Simulation summary

Q: What does DFT (PBEsol) give for a slab cut parallel to the (110) plane of SrTcO3 (about 10 Å thick (on the ordered crystal's own axes))?
A: The VBM depth below vacuum is 3.7 eV.

Task: estimate the DFT (PBEsol) result for Ti substituting for Hf (Ti_Hf) (next to 9 Hf, 1 Pd and 4 Pt) in Hf4PtPd in P4/mmm, #123 (2.78% Ti).
Answer: N(E) within ~0.4 eV of E_F 0.601 states/eV per atom